We ran optB86b-vdW on Si5C2Ge3 (R3m, no. 160) (4 GPa) and found that its D(E) averaged from about 0.2 eV below to about 0.2 eV above EF is 0.166 states/eV per atom. We ran DFT-PBEsol on TiVC2 (P-6m2, no. 187) and found that its cell volume per atom is 11.0 Å3/atom. When Ga5N4P (R3m) is calculated with r2SCAN+SOC, the D(E) averaged from about 0.2 eV below to about 0.2 eV above EF is 0.043 states/eV per atom. We ran SevenNet-0 (machine-learned potential) on TaTiMo2 (C2/m) and found that its wavenumber of the lowest-lying optical phonon at the Brillouin zone centre (negative if imaginary) is 78.17 cm-1. When Na2SrPbBr6 (R3) is calculated with DFT (LDA), the cell volume per atom is 30.9 Å3/atom. When NiAgIn2 (P-3m1, no. 164) is calculated with DFT (r2SCAN), the a is 4.196 Å, the c lattice constant is 5.235 Å, the crystallographic density Dx is 8.244 g/cm³, the average nearest-neighbor distance ⟨dNN⟩ is 2.626 Å and the Ag–neighbour distance averaged over the 8 closest atoms is 2.823 Å. We ran DFT (r2SCAN) on Rb3AlH6 (Fm-3m, no. 225) and found that its crystallographic density Dx is 2.816 g/cm³, its average nearest-neighbor distance ⟨dNN⟩ is 2.128 Å, its a is 8.805 Å and its average distance from the Al site to its 6 nearest neighbors is 1.765 Å. We ran hybrid DFT (HSE06) on ZnAl4Sb4S (R3m) (+3.38% shear strain between [0001] and [1-100]) and found that its computed lowest direct bandgap is 1.079 eV, its strain energy Es is 2.666 meV atom⁻¹ and its shear stress component is 0.900 GPa. We ran WC on Li7TaO6 (R3) (-1.2% uniaxial strain along [0001]) and found that its cell volume per atom is 9.3 Å3/atom. When SrMgIn2Zn2 (P-3m1, no. 164) is calculated with hybrid DFT (HSE06), the computed electronic band gap is 0.00 eV. When Y4HfZrZn6 (C2/m) is calculated with hybrid DFT (HSE06), the cell volume per atom is 21.3 Å3/atom. We ran DFT-PBEsol on GaPO2Se2 (P1, no. 1) and found that its computed lowest direct bandgap is 2.611 eV.